We ran r²SCAN on Ta₁₃Mo₃ [Amm2, orthorhombic] and found that its ε_2^inter(3 eV) is 18 and its ε_2^inter(5 eV) is 17.
When RuPdZnGa [Pmmm] is calculated with r²SCAN, the ε_2^inter(0.5 eV) is 14, the ε_2^inter(0.75 eV) is 16, the ε_2^inter(1 eV) is 17, the ε_2^inter(1.25 eV) is 17, the ε_2^inter(1.5 eV) is 21 and the ε_2^inter(2 eV) is 18.
We ran r²SCAN on ScIrGa₅ [P4/mmm, tetragonal] and found that its ε_2^inter(0.5 eV) is 46, its ε_2^inter(0.75 eV) is 38, its ε_2^inter(1 eV) is 33, its ε_2^inter(1.25 eV) is 25, its ε_2^inter(1.5 eV) is 22 and its ε_2^inter(2 eV) is 20.
When Ni₇Sn₂SiP₂ [I4/mmm, tetragonal] is calculated with r²SCAN, the ε_2^inter(3 eV) is 11 and the ε_2^inter(5 eV) is 7.0.
We ran r²SCAN on La₂Pt₄Zn₃In [P4̄m2, tetragonal] and found that its ε_2^inter(0.5 eV) is 85, its ε_2^inter(0.75 eV) is 70, its ε_2^inter(1 eV) is 46, its ε_2^inter(1.25 eV) is 25, its ε_2^inter(1.5 eV) is 18 and its ε_2^inter(2 eV) is 12.
When Pd8Se [I4/mmm] is calculated with r²SCAN, the ε_2^inter(3 eV) is 9.7 and the ε_2^inter(5 eV) is 4.6.
When MgZn₁₀Ga₂ [Fmmm, orthorhombic] is calculated with r²SCAN, the ε_2^inter(3 eV) is 9.4 and the ε_2^inter(5 eV) is 1.9.
We ran r²SCAN on LaPd₄Ga₂ [P4₂/mnm, tetragonal] and found that its ε_2^inter(3 eV) is 13 and its ε_2^inter(5 eV) is 5.9.
We ran r²SCAN on SrAg₂InAl [Imm2, orthorhombic] and found that its ε_2^inter(3 eV) is 5.5 and its ε_2^inter(5 eV) is 4.2.
When Sr3AgAl3 [C2/m] is calculated with r²SCAN, the ε_2^inter(0.5 eV) is 57, the ε_2^inter(0.75 eV) is 34, the ε_2^inter(1 eV) is 23, the ε_2^inter(1.25 eV) is 21, the ε_2^inter(1.5 eV) is 19 and the ε_2^inter(2 eV) is 13.
When Nb₆WRh [I4/mmm, tetragonal] is calculated with r²SCAN, the ε_2^inter(3 eV) is 19 and the ε_2^inter(5 eV) is 16.
We ran r²SCAN on SrMgZn11 [C2/m] and found that its ε_2^inter(0.5 eV) is 108, its ε_2^inter(0.75 eV) is 78, its ε_2^inter(1 eV) is 62, its ε_2^inter(1.25 eV) is 47, its ε_2^inter(1.5 eV) is 47 and its ε_2^inter(2 eV) is 29.